Computed values

crystal, system, theory, remark, result
CuH* dissociation to Cu* and H* on the Cu(111) surface, -, r2SCAN+rVV10//rev-vdW-DF2, this method puts whole depositions too far uphill, "energy change of the surface reaction, each species adsorbed on its own -0.21 eV"
amorphous InGaZnO4 (cooled at 3 K/ps), "O atom (bonded to 1 In and 2 Ga; 3.50 Å from the defect) at an O vacancy holding two H (charge 0; as two H on metals; the missing O was bonded to 2 In and 1 Zn; nearest metals In at 2.0 Å, In at 2.1 Å, Zn at 2.2 Å, Ga at 2.9 Å and Zn at 3.3 Å)", DFT-r2SCAN, not checked against measurements; a learned potential made the glass; with the core hole its sign may differ, "initial-state chemical shift of the O 1s binding energy from its mean in the defect-free film -0.17 eV; O 1s binding energy shift without final-state effects, relative to the same atom in the absence of the defect -0.10 eV"
interstitial O near the interface of amorphous HfO2 on amorphous In3GaZn2O8, "2.8 Å into the amorphous HfO2 from interface 1, bonded to 3 Hf + 1 O at charge +2, bonded to 3 Hf at charge -2", HISS, one site in one model; one charge is only metastable; the glass itself may hold the carrier; the defect moves or rebonds away from this site; a charge may be bound only by the small cell; the same calculation in HSE06 missed its lab check, thermodynamic charge-state transition energy (+1/0) measured from the valence band top of amorphous In₃GaZn₂O₈ -0.07 eV
aqueous [Cu(CH4N2S)(H2O)3]⁺, "distorted tetrahedral, singlet, ligand bound by 1 S; ligand, in any protonation state: thiourea", B3LYP-D4/C-PCM with no outer waters, -, highest harmonic frequency 3839 cm^-1